First-principles data

Calculations on tetragonal Cu1 K1 Na2 O2 (I4mm, No. 107) with DFT-LDA (remark: doubtful: it includes the strain energy of another functional's geometry) yield a formation energy from the elements of -1.26 eV atom⁻¹.